{"compound": "Ni5Si", "space_group": "Cmmm", "method": "r²SCAN", "remark": "doubtful", "B0 [GPa]": 229}
{"compound": "CaInMgSc", "space_group": "No. 216", "system": "point defect Ag_Mg, 1-in-8 replacement", "method": "GGA-PBEsol", "substitutional energy [eV]": -0.50}
{"compound": "BiS4Sb3Sc8", "space_group": "No. 42", "method": "PET-OMAD-S (machine-learned potential)", "G_VRH [GPa]": 44.77, "isotropic Young's modulus in the Voigt–Reuss–Hill (VRH) scheme [GPa]": 112.0, "highest Gamma-point phonon wavenumber of the calculated cell [cm-1]": 285.4, "mixing energy relative to Sc2SbS and Sc2BiS in the Pmmn structure [meV/atom]": 1.862, "Poisson's ratio (Voigt–Reuss–Hill average)": 0.251, "vL (polycrystal) [km s⁻¹]": 5.093}
{"compound": "BaH4O2I2", "space_group": "C2/c", "system": "Te substituting for I, 1 in 8", "method": "HSE", "calculated largest Eg near the Fermi energy [eV]": 2.796, "calculated electronic gap between occupied and empty levels [eV]": 1.327, "net spin magnetization integrated over the cell [μ_B]": 1, "largest local spin magnetic moment μ_spin [μ_B]": 0.448}
{"compound": "AlNi2", "space_group": "No. 62", "method": "EAM (force field)", "atomic volume [Å³/atom]": 12.6}
{"compound": "Cl6In2RbY", "space_group": "No. 146", "system": "neutral point defect H_i, 30-site supercell", "method": "r²SCAN", "net spin magnetization integrated over the cell [μ_B]": 1, "largest local spin magnetic moment μ_spin [μ_B]": 0.263}
{"compound": "Hf2Zr5NbN8", "space_group": "P2/m", "system": "Bi substituting for Hf, 1 in 4", "method": "LDA", "electronic DOS in a window of about ±0.4 eV centered on the Fermi energy [states/eV per atom]": 0.305}
{"compound": "In2PdRh", "space_group": "No. 123", "system": "point defect Cd_In, 1-in-16 replacement", "method": "optB88-vdW", "electronic DOS in a window of about ±0.4 eV centered on the Fermi energy [states/eV per atom]": 0.434}
{"compound": "Co2Fe5", "space_group": "No. 166", "method": "vdW-DF2", "total magnetic moment per atom [μB per atom]": 2.21}
{"compound": "Cd2HgS3", "space_group": "No. 1", "system": "point defect Cu_Cd (site 2 of 3), 1-in-12 replacement", "method": "r²SCAN", "remark": "doubtful: the moment doesn't fit the electron count, so bands are partly filled on this k-mesh", "net spin magnetization integrated over the cell [μ_B]": 0.833, "largest local spin magnetic moment μ_spin [μ_B]": 0.292}
{"compound": "L12 TiAl3", "space_group": "Pm-3m", "system": "Pb substituting for Ti, 1 in 8", "method": "WC", "electronic DOS in a window of about ±0.4 eV centered on the Fermi energy [states/eV per atom]": 0.572}
{"compound": "Lu3O7Ta", "space_group": "No. 20", "system": "point defect Pb_Lu (7-fold site), 1-in-12 replacement", "method": "r2SCAN+rVV10", "net spin magnetization integrated over the cell [μ_B]": 1, "largest local spin magnetic moment μ_spin [μ_B]": 0.213}
{"compound": "MnFe2Pd2Ni7", "space_group": "P-4m2", "system": "Au substituting for Pd, 1 in 8", "method": "GGA-PBEsol", "substitutional energy [eV]": 0.30}
{"compound": "F6PdRu", "space_group": "No. 148", "method": "GGA-PBEsol", "lowest zone-center optical phonon frequency (negative if imaginary) [cm-1]": 131.9}
{"compound": "Br6Mg2V", "space_group": "No. 12", "method": "TASK", "calculated energy band gap [eV]": 2.19}
{"compound": "Ta4WC2N3", "space_group": "P3m1", "method": "HSE03", "electronic DOS in a window of about ±0.4 eV centered on the Fermi energy [states/eV per atom]": 0.241}